OH-bearing amorphous HfO2 with 6.7 OH per nm², recoil ejection of Hf(OH) from the surface, single-trajectory MD, 14.71 eV recoil of the whole Hf(OH) group along the outward surface normal, 6 Hf-O bonds to the surface, Hf 2.22 Å below the highest atom, 1.19 nm² cell, 0 K, departing fragment including ligands taken along by the kicked atoms and excluding any that broke off by r²SCAN molecular dynamics (remark: may be off, as the trajectory didn't conserve energy well; a learned potential made the glass) -> kinetic energy associated with the fragment's normal velocity at 14.8 fs 12.68 eV, kinetic energy associated with the fragment's normal velocity at 28.3 fs 10.23 eV, kinetic energy associated with the fragment's normal velocity at 46.3 fs 7.66 eV, kinetic energy associated with the fragment's normal velocity at 64.3 fs 6.72 eV, kinetic energy associated with the fragment's normal velocity at 85.3 fs 5.13 eV, kinetic energy associated with the fragment's normal velocity at 112.3 fs 2.32 eV
wurtzite aluminium nitride, complex formed by a Ti-for-Al substitution and a S-for-N substitution, charge +1, spin 1/2, about Cs symmetry, nucleus: Al with 4 N at 1.86 to 1.94 Å, 2.76 Å from the atom with the most spin, mean of 2 alike by PBEsol on HSE06 geometries (remark: the sign means little, as η is near 1) -> ²⁷Al quadrupolar coupling constant -4.58 MHz
hydroxylated MgO(111), with 13.1 bridging OH per nm², Hf atom (bonded to 4 N, and to O of the surface) of intact adsorbed Hf(NMe2)4, coverage 1.09 per nm² by r²SCAN ΔSCF on r²SCAN+rVV10 geometries (remark: its lab check passed, but had no case like this; its calibration, in a metal, may not carry over; less sure for a transition metal in a compound) -> BE(Hf 4f7/2) relative to E_vac of the surface prior to adsorption (single-line experimental calibration) 18.77 eV
boundary diffusion of Pd in fcc Ir along the Σ11 (113)[1-10] symmetric tilt boundary by DFT-r2SCAN (remark: this method missed its lab check) -> relative energy of substitutional Pd, referenced to the most stable Pd state there 0.00 eV, energy difference between the substitutional Pd–vacancy pair on Ir sites and the most stable state of Pd there 1.26 eV